Q: What does SCAN give for Rb$_{3}$AgI$_{4}$ (Cmmm) (remark: doubtful: it includes the strain energy of another functional's geometry)?
A: The formation energy per atom is -1.39 eV atom⁻¹.

Task: estimate the r²SCAN+SOC result for Ba$_{2}$Mn$_{2}$FeCoP$_{4}$ (C222) (at p = 9 GPa).
Answer: density of electronic states g(E) within roughly 0.2 eV on either side of the Fermi level 0.618 states/eV per atom